Simulation summary

formula  method  activation entropy at 298 K and 1 bar (from separated reactants, singlet path) [J/(mol K)]  zero-point contribution to the activation enthalpy (from separated reactants, singlet path) [kJ/mol]
gas-phase protolysis Hf(N(CH3)2)4 + CH3CH(CH3)OH → Hf(CH3CH(CH3)O)(N(CH3)2)3 + HN(CH3)2  ωB97X-D3(BJ)  -202.7  -0.9
vapor-phase conversion of InH₂F and SiH₄ into InH₃ and SiH₃F by exchange of ligands  ωB97X-D3(BJ)  -135.5  7.7
the gas-phase ligand exchange Si(OCH3)4 + Zn(C2H5)2 → Si(CH2CH3)(OCH3)3 + Zn(C2H5)(CH3O)  ωB97X-D3(BJ)  -231.3  7.0
gas-phase reaction between MoOCl₄ and HBr yielding the addition product Mo(OH)BrCl₄  ωB97X-D3(BJ)  -144.1  -0.7
gas-phase reaction WF₆ + CH₃CH₂OH → W(CH₃CH₂O)F₅ + HF  ωB97X-D3(BJ)  -161.8  -1.2
reaction VOCl₃(g) + SiH₃N(CH₃)₂(g) → VO(N(CH₃)₂)Cl₂(g) + SiH₃Cl(g)  ωB97X-D3(BJ)  -204.4  7.8
gas-phase reaction MoO₂Cl₂ + CH₃SH → MoO₂(CH₃S)Cl + HCl  ωB97X-D3(BJ)  -164.3  -4.6
gas-phase reaction Sn(CH₃)₃Cl + HCl → Sn(CH₃)₂Cl₂ + CH₄  ωB97X-D3(BJ)  -145.1  1.7